Simulation summary

CrPd6Sn in P4/mmm by PBEsol+DMFT → largest long-lived d-shell local moment in the paramagnetic state 4.225 μ_B, largest instantaneous d-shell magnetic moment 4.333 μ_B
GaLiMn2O6 in R3, neutral V_O center (site 1 of 2), simulation box of 40 atoms by PBEsol+DMFT → largest long-lived d-shell local moment in the paramagnetic state 3.768 μ_B, largest instantaneous d-shell magnetic moment 3.878 μ_B
Cr2HfN5Ti2 in R3m, Zr_Ti center (site 1 of 2), substituted fraction x = 1/8 by PBEsol+DMFT → largest long-lived d-shell local moment in the paramagnetic state 2.397 μ_B, largest instantaneous d-shell magnetic moment 2.751 μ_B
Se8V5 in C2/m, neutral Se_V center (site 1 of 3), simulation box of 26 atoms by PBEsol+DMFT → largest long-lived d-shell local moment in the paramagnetic state 1.971 μ_B, largest instantaneous d-shell magnetic moment 2.438 μ_B
CaFeOSe in P21 by PBEsol+DMFT → largest long-lived d-shell local moment in the paramagnetic state 3.793 μ_B, largest instantaneous d-shell magnetic moment 3.822 μ_B
GdTiO3 in Pnma, (001) surface, 8.0 Å film by PBEsol+DMFT → largest long-lived d-shell local moment in the paramagnetic state 0.525 μ_B, largest instantaneous d-shell magnetic moment 1.353 μ_B, quasiparticle mass enhancement factor m*/mb 2.121
CrIr7 in Fm-3m, Co substituting for Cr, 1 in 4 by PBEsol+DMFT → largest long-lived d-shell local moment in the paramagnetic state 1.066 μ_B, largest instantaneous d-shell magnetic moment 2.336 μ_B
Ni2Sb2Sm (100) surface in P4/nmm, 4.4 Å thick film by PBEsol+DMFT (remark: not the ground state) → largest long-lived d-shell local moment in the paramagnetic state 0.086 μ_B, largest instantaneous d-shell magnetic moment 0.990 μ_B, quasiparticle mass enhancement factor m*/mb 1.250
inverse Heusler CoGaMn2 by PBEsol+DMFT → largest long-lived d-shell local moment in the paramagnetic state 2.586 μ_B, largest instantaneous d-shell magnetic moment 2.984 μ_B
O8V2Zn3 in Cmce, Co_V center, substituted fraction x = 1/4 by PBEsol+DMFT → largest long-lived d-shell local moment in the paramagnetic state 0.188 μ_B, largest instantaneous d-shell magnetic moment 1.475 μ_B
Heusler NbCo2Al in Fm-3m, Cd substituting for Co, 12.5% Cd by PBEsol+DMFT → largest long-lived d-shell local moment in the paramagnetic state 0.708 μ_B, largest instantaneous d-shell magnetic moment 1.722 μ_B
As2Fe5Sb2 in Imm2 by PBEsol+DMFT → largest long-lived d-shell local moment in the paramagnetic state 2.112 μ_B, largest instantaneous d-shell magnetic moment 2.501 μ_B
CoGeMn2 in F-43m, Re_Ge center, substituted fraction x = 1/8 by PBEsol+DMFT → largest long-lived d-shell local moment in the paramagnetic state 3.387 μ_B, largest instantaneous d-shell magnetic moment 3.575 μ_B
CuF6Sb in R-3 by PBEsol+DMFT → largest long-lived d-shell local moment in the paramagnetic state 0.003 μ_B, largest instantaneous d-shell magnetic moment 0.160 μ_B
Co2P2Ti in P-3m1, Fe_Co center, x_Fe = 25% by PBEsol+DMFT → largest long-lived d-shell local moment in the paramagnetic state 0.313 μ_B, largest instantaneous d-shell magnetic moment 1.700 μ_B
InGaSSe in R3m, Co substituting for In (next to 1 Ga and 3 S), 25% Co by PBEsol+DMFT → largest long-lived d-shell local moment in the paramagnetic state 0.736 μ_B, largest instantaneous d-shell magnetic moment 1.627 μ_B